Crystal  Space group  Case  Method  Remark  Result
YAlGa  P-6m2  -  PET-OMat-S (machine-learned potential)  -  mean atomic volume 21 Å^3/atom
InPS3  Immm  -  PET-OMAD-S (machine-learned potential)  -  incompressibility 19 GPa
ordered Sr0.5Ca0.5Si2  P-3m1  -  HSE06  -  calculated electronic band gap 0.0 eV
TiV2Co6Sn3  Immm  at 8 GPa  r2SCAN  -  largest Sn–ligand distance in the first coordination shell 2.580 Å; relative volume change -3.892 %
zinc aluminate spinel  Fd-3m  [111] axis strained by -2.25%, remaining dimensions unchanged  optB86b-vdW  -  calculated direct gap E_g,dir 4.067 eV
Ga2AlP2Sb  P3m1  -  r2SCAN  -  mean atomic volume 23 Å^3/atom
beryllium telluride  P4_2/mnm  -  r2SCAN+D3(BJ)  -  ε(0) 8
AgIn2  R-3m  -  PBEsol  without LO-TO splitting  highest optical phonon frequency at Γ 120 cm⁻¹
TaNb2SiC4  P3m1  at 4.5 GPa  HSE06  -  mean atomic volume 13 Å^3/atom
FrInS2  C2/c  -  PET-MAD-S 1.6+D3(BJ) (machine-learned potential)  -  mean atomic volume 35 Å^3/atom
Sc2SnAs  R-3m  -  HISS  -  mean atomic volume 23 Å^3/atom
ordered Sr0.8Ba0.2O  I4/mmm  -  r2SCAN+D4  -  formation enthalpy -3.0 eV per atom
lanthanum yttrium oxide  P-6m2  -  WC  -  mean atomic volume 20 Å^3/atom
lithium hydrogen sulfide  Ama2  -  HSE06  -  calculated direct gap E_g,dir 4.669 eV
Ba2CaNbO6  C2/m  ε_[100] = -4.5%, uniaxial  LDA  -  electronic density of states near the Fermi level (within about 0.2 eV) 0.951 states/eV per atom
NbAgCo2Ni2  Imm2  -  r2SCAN  doubtful  formation enthalpy 0.0 eV per atom